Simulation summary

Crystal; Symmetry; Case; Theory; Remark; Result
α-Al2O3; R-3c; interstitial Al, net spin 0 μB at charge -1 and 1 μB at charge -2, in a metastable form at charge -1; HISS; "a lower electronic state was found; from an extrapolated curve; such values missed their lab check"; "relaxation energy in charge state -2, from the equilibrium geometry of charge state -1 2.76 eV; Huang-Rhys parameter for charge state -2, from the relaxed geometry of charge state -1 49"
wurtzite GaN; P63mc; interstitial Ta, net spin 0 μB at charge +3 and 1 μB at charge +2; DFT-r2SCAN; "the same atoms are lower as another defect; from an extrapolated curve; such values missed their lab check"; "relaxation energy in charge state +2, from the equilibrium geometry of charge state +3 0.58 eV; Huang-Rhys parameter for charge state +2, from the relaxed geometry of charge state +3 29"
monoclinic zirconium(IV) oxide; P2_1/c; Ir dopant on a Zr site, total magnetization (μB): 1 for q = -2, 0 for q = -3; DFT-HSE06; "one charge is never the lowest (negative U); such values missed their lab check"; "relaxation energy in charge state -2, from the equilibrium geometry of charge state -3 0.86 eV; Huang-Rhys parameter for charge state -2, from the relaxed geometry of charge state -3 24; ħΩ (charge -2, -2/-3 configuration coordinate) 29 meV; relaxation energy in charge state -3, from the equilibrium geometry of charge state -2 0.89 eV; Huang-Rhys parameter for charge state -3, from the relaxed geometry of charge state -2 22; ħΩ (charge -3, -2/-3 configuration coordinate) 32 meV"
α-quartz GeO2; P3121; vacancy of Ge, net spin 1 μB at charge -1 and 0 μB at charge -2, in a metastable form at charge -1; DFT-HSE06; "one charge is never the lowest (negative U); from an extrapolated curve; such values missed their lab check"; relaxation energy in charge state -1, from the equilibrium geometry of charge state -2 2.13 eV
hafnium zirconate (HfZrO4); Pc; H-C pair (H_i–C_O), on the O sublattice with 2 Hf and 2 Zr neighbours, average bond length 2.19 Å, total magnetization 1 μB for q = -2 and 0 μB for q = -3, in a metastable structure at q = -2; DFT-r2SCAN; "one charge is never the lowest (negative U); such values missed their lab check"; "relaxation energy in charge state -2, from the equilibrium geometry of charge state -3 0.88 eV; Huang-Rhys parameter for charge state -2, from the relaxed geometry of charge state -3 23; ħΩ (charge -2, -2/-3 configuration coordinate) 31 meV; relaxation energy in charge state -3, from the equilibrium geometry of charge state -2 0.92 eV; Huang-Rhys parameter for charge state -3, from the relaxed geometry of charge state -2 23; ħΩ (charge -3, -2/-3 configuration coordinate) 32 meV"
wurtzite zinc monoxide; -; S dopant on an O site, total magnetization (μB): 0 for q = +2, 1 for q = +1; DD-r²SCAN; "one charge is never the lowest (negative U); from an extrapolated curve; such values missed their lab check"; "relaxation energy in charge state +2, from the equilibrium geometry of charge state +1 1.92 eV; relaxation energy in charge state +1, from the equilibrium geometry of charge state +2 3.08 eV"
4H-carborundum; -; H-C pair (H_i–C_i), total magnetization (μB): 0 for q = +1, 1 for q = 0; DD-r²SCAN; such values missed their lab check; "relaxation energy in charge state +1, from the equilibrium geometry of charge state 0 0.46 eV; Huang-Rhys parameter for charge state +1, from the relaxed geometry of charge state 0 5.4; ħΩ (charge +1, +1/0 configuration coordinate) 80 meV; relaxation energy in charge state 0, from the equilibrium geometry of charge state +1 0.48 eV; Huang-Rhys parameter for charge state 0, from the relaxed geometry of charge state +1 5.5; ħΩ (charge 0, +1/0 configuration coordinate) 83 meV"
anatase TiO2; I41/amd; N on O's site, net spin 1 μB at charge +2 and 0 μB at charge +1, in a metastable form at charge +1; DFT-HSE06; "one charge is never the lowest (negative U); it has rearranged away from the named sites; a lower electronic state was found; such values missed their lab check"; "relaxation energy in charge state +2, from the equilibrium geometry of charge state +1 1.36 eV; relaxation energy in charge state +1, from the equilibrium geometry of charge state +2 1.29 eV"
diamond cubic elemental silicon; -; Sb-C pair (Sb_Si–C_Si), total magnetization (μB): 0 for q = +1, 1 for q = 0; DFT-HSE06; "the pair isn't bound at some charges; such values missed their lab check"; "relaxation energy in charge state +1, from the equilibrium geometry of charge state 0 0.48 eV; Huang-Rhys parameter for charge state +1, from the relaxed geometry of charge state 0 13; ħΩ (charge +1, +1/0 configuration coordinate) 38 meV; ħΩ (charge 0, +1/0 configuration coordinate) 20 meV; 0 K emission peak width (FWHM) for capture of a VBM hole by the 0 charge state 0.29 eV"